- TaN (P-6m2), interstitial Cd: optB86b-vdW on r²SCAN geometries (remark: not checked against measurements; a structure wasn't relaxed in its final electronic state; a lower, disordered structure isn't counted; it pushes an atom of Ta off its site) E_sol(Cd) vs. bulk Cd 15.05 eV
- amorphous La2Si2O7, reaction Si-O + HBr → Si-Br + H-O of one molecule with one Si-O bond, at one 1.66 Å bond picked for a low transition state, with the attacked Si bonded to 4 O, and the leaving O to 2 Si at an angle of 123° to the bond: transition-state theory on r²SCAN+rVV10 (remark: not checked against measurements; a learned potential made the glass; other bonds change too; the search is unsure in glasses with a metal; the highest of 2 saddles; rough, as the saddle's unstable mode wasn't resolved; no tunnelling or back reaction) log₁₀ k_eff (effective rate per bond in s⁻¹, equilibrium with 1 bar gas, 400 °C) -5.5, log₁₀ k_eff (effective rate per bond in s⁻¹, equilibrium with 1 bar gas, 900 °C) -1.0
- c-BN, B-on-N antisite defect (BN), charge 0, spin 1, about Cs symmetry, nucleus: N with 4 B at 1.56 to 1.57 Å, 2.53 Å from the atom with the most spin, mean of 2 alike: HSE06 (remark: the ground state is unsure) PAW-sphere p spin population of the atom 0.035 electrons
- reaction MoF6* + Al* → MoF5* + AlF* on Mo(321) precovered with 5.4 Al per nm², lateral cell area: 1.11 nm²: rev-vdW-DF2 (remark: this method missed its lab check on clean surfaces' barriers; a lower minimum lies just before the saddle; further bonds break past the saddle) reaction barrier referenced to the separately adsorbed reactants 0.23 eV
- an extra Cl atom in amorphous W2N, in one cell, at the most stable site, with nearby atoms W 2.37, W 2.46, W 2.60, W 2.69 Å away, without zero-point energy: PBEsol on rescaled r²SCAN geometries (remark: not checked against measurements; a most stable site has a host atom moved to another place, and a lower one may have been missed; a learned potential made the glass) energy of solution per solute atom at the most favorable site with respect to gas-phase Cl2 0.31 eV
- decomposition of adsorbed SiIN(C(CH3)(NCH(CH3)2))(CH(CH3)2) to adsorbed SiN(C(CH3)(NCH(CH3)2))(CH(CH3)2) and an adsorbed iodine atom on the Co/Si-terminated (110) surface of CoSi2: optB88-vdW//rev-vdW-DF2 (remark: not checked against measurements) reaction energy for separately adsorbed reactants and products -0.80 eV
- wurtzite Zn0.67Mg0.33O with Sr on 4.17% of the cation sites, stress-free, one quasi-random Zn30Mg16Sr2O48 cell, lowest unconstrained path found for polarization reversal in 48 formula units: r²SCAN+rVV10 volume per cation site (TS) 24.36 Å³, c/a ratio in the transition-state geometry 1.569, calculated band gap E_g (at the transition state) 2.11 eV
- the aqueous cleavage of the Ge-H bond of Ge(SiH3)3-H (a cluster model of SiGe) by acid hydrolysis with H3O⁺, 3 further explicit waters, etchant at 1 mol/L, direct path with no adduct: r²SCAN-D4/SMD//B3LYP-D4 (remark: this method missed its lab check) Gibbs energy change ΔG for forming the prereaction complex from the separated reactants at 25 °C 35.4 kJ mol⁻¹, Gibbs free energy of activation for Ge–O bond formation, Ge–H bond cleavage and H transfer at 25 °C relative to the separated reactants 142.3 kJ mol⁻¹, Gibbs energy ΔG of the post-reactive complex relative to the reactants at infinite separation (25 °C) 43.4 kJ mol⁻¹
- GaN, substitutional F impurity at the N site next to a substitutional Ca impurity at the Ga site (FN–CaGa), charge -1, atom: Ca with 1 F at 2.14 Å and 3 N at 2.21 to 2.26 Å, part of the defect: r2SCAN ground-state q_Bader(Ca) 1.44 e
- a-In2O3, In atom (bonded to 6 O; 3.60 Å from the defect) at interstitial H (charge +1; as a hydroxyl; nearest metals In at 2.4 Å, In at 2.4 Å, In at 2.5 Å, In at 2.7 Å and In at 3.5 Å): HSE06 on r²SCAN geometries (remark: such values missed their lab check, which had only other elements; a learned potential made the glass; the structure isn't a minimum in HSE06) C_Q(¹¹⁵In) 185 MHz
- the gas-phase dissociative ionization e⁻ + TeMe(NEt2) → TeMe⁺ + NEt2 + 2 e⁻: ωB97M-V//ωB97X-D3(BJ) (remark: not checked against measurements) thermochemical threshold E_th(0 K) 9.99 eV
- the reaction CH2* → CH* + H* on Si-terminated TaSi2(10-12) precovered with 15.7 Si per nm², 1.53 nm² cell: rev-vdW-DF2 (remark: this method missed its lab check on clean surfaces' barriers; the layer has a lower arrangement that the search missed; the barrier may be too high, as the path starts above the reactants' lowest state; the surface itself rearranges; the layer is metastable; only an estimate, as no saddle converged) activation energy from the adsorbed reactant 1.76 eV, ΔE_TS relative to the clean surface (gas-phase reference for both) 0.51 eV
- amorphous oxide with a metal composition of In:Ga:Zn = 5:1:3, Zn atom (with a share of the trapped electrons; neighbours O at 2.00, 2.02 and 2.03 Å; nearest metal Ga at 2.46 Å; 1.57 Å from the defect) at an O vacancy (charge 0; the missing O was bonded to 1 In, 1 Ga and 1 Zn; nearest metals Ga at 1.4 Å, Zn at 1.6 Å, In at 2.1 Å, Zn at 3.3 Å and Zn at 3.4 Å): r2SCAN (remark: such values missed their lab check; a learned potential made the glass) zinc-67 quadrupolar coupling C_Q 11.7 MHz, electric-field-gradient (EFG) asymmetry η 0.59
- homogeneous gas-phase silylation step GaF3 + SiHCl3 → Ga(SiCl3)F2 + HF: ωB97M-V//ωB97X-D3(BJ) quantum tunnelling correction factor at 100 °C from the Eckart model for the highest transition state 2.2, quantum tunnelling correction factor at 200 °C from the Eckart model for the highest transition state 1.6, quantum tunnelling correction factor at 300 °C from the Eckart model for the highest transition state 1.4, quantum tunnelling correction factor at 400 °C from the Eckart model for the highest transition state 1.3
- Si0.5Ge0.5(100), with OH on each dimer's Si and H on its Ge, on alternate sides of the row, F atom (bonded to Ge of the surface; accepting an H bond from O) of reacted XeF2 (split into Xe (with no bond to the surface), F (on Ge) and F (on Si)), coverage 0.82 per nm²: PBEsol ΔSCF on r²SCAN+rVV10 geometries (remark: its lab check passed, but had no case like this; one random arrangement of the alloy; other products may be lower) BE(F 1s) relative to E_vac of the surface prior to adsorption (single-line experimental calibration) 688.93 eV
- ZrN (No. 225), Fe diffusion via vacancies, N sublattice, paired with V_N, rich limits at the elemental references or the onset of spontaneous vacancy formation, other compounds not considered: PBEsol on r²SCAN geometries (remark: the same calculation in r2SCAN missed its lab check; diffusion in real samples may be far faster) activation energy of diffusion with equilibrium vacancies, Zr-rich 2.69 eV, activation energy of diffusion with equilibrium vacancies, N-rich 5.66 eV